Simulation summary

a-Ga-Zn-O (cation ratio Ga:Zn = 1:2), O atom (bonded to 1 Ga and 2 Zn at 1.83 to 1.96 Å), defect-free, melt-quenched sample 4 by HSE06 on r2SCAN geometries (remark: such values missed their lab check; a learned potential made the glass) -> oxygen-17 quadrupolar coupling C_Q 4.69 MHz
monoclinic zirconium oxide (space group #14), Si$_{\mathrm{Zr}}$–Ga$_{\mathrm{Zr}}$ pair, 0 charge state, S = 1/2, symmetry close to C1 by r2SCAN on HSE06 geometries (remark: a lower, rearranged state exists) -> net spin magnetization summed over all Ga sites 0.00 electrons, net spin magnetization summed over all O sites 1.02 electrons, net spin magnetization summed over all Si sites -0.01 electrons, net spin magnetization summed over all Zr sites -0.02 electrons
entrance-channel complex of the gas-phase Al(C$_{2}$H$_{5}$)$_{3}$ + H → Al(CH$_{3}$CH)(C$_{2}$H$_{5}$)$_{2}$ + H$_{2}$ abstraction, multiplicity = 2 by r2SCAN-D4//ωB97X-D3(BJ) (remark: not checked against measurements) -> enthalpy change from the free reactants at 298 K -91.9 kJ mol⁻¹
amorphous oxide with a metal composition of In:Ga:Zn = 2:1:1, O atom (bonded to 2 In and 2 Zn; 3.15 Å from the defect) at an O vacancy (charge 0; the missing O was bonded to 1 In and 2 Ga; nearest metals Ga at 1.1 Å, Ga at 1.7 Å, In at 2.6 Å, In at 3.0 Å and Zn at 3.3 Å) by r2SCAN (remark: such values missed their lab check; a learned potential made the glass) -> oxygen-17 quadrupolar coupling C_Q 3.73 MHz, η (EFG) 0.59
P21/c monoclinic phase of Hf$_{0.5}$Zr$_{0.5}$O$_{2}$ with La dopants on 3.12% of cation sites and P co-dopants on 3.12%, fully relaxed, single Hf$_{15}$Zr$_{15}$LaPO$_{64}$ SQS by HSE06 (remark: not checked against measurements) -> calculated band gap (counting any defect levels) 5.48 eV
unsaturated bond on Si coordinated by two Si atoms and one O atom close to where the HfO$_{2}$/SiO$_{2}$ film meets the Si(001) surface (model 2), 0.5 Å into the Si from interface 1, the upper (001) face of Si against SiO2, total charge 0, reaction: Si• + NH3 → Si-NH2 + H by HISS (remark: one path at one site in one model; the bonds that change differ from those named; the released atom ends up bonded, not free; not checked against measurements) -> ΔE$_{TS}$ vs. DB⁰ + NH$_{3}$(g) 0.16 eV, energy of the reaction-path end point relative to the neutral dangling bond and NH$_{3}$ at infinite separation -1.55 eV
wet-etch reaction in which aqueous OH⁻ breaks the Si-Si bond of silicon modeled as a Si(SiH$_{3}$)(OH)$_{2}$-SiH$_{3}$ cluster, with 4 extra explicit water molecules and 1 M etchant, via an associative route by LC-ωPBE-D3(BJ)/SMD//B3LYP-D4 (remark: this method missed its lab check) -> Gibbs energy of activation at 25 °C taken as the largest increase from the reactants or any preceding minimum 58.1 kJ mol⁻¹, log10 of the Eyring rate constant per bond (s⁻¹) at 25 °C and 1 M etchant 2.6
second transition state for breaking the Si-C bond between Si(OH)$_{3}$ and CH$_{3}$ by HF$_{2}$⁻ ion in water, in a cluster model of a low-k organosilicate, no further explicit waters, etchant at 1 mol/L, associative path; at this point: Si-C breaks and H transfer by ωB97M-V/SMD//B3LYP-D4 -> Si-C Wiberg bond order (bond to the leaving group) 0.35, IAO charge on the central Si atom 1.89 e, IAO partial charge of the leaving carbon atom -0.96 e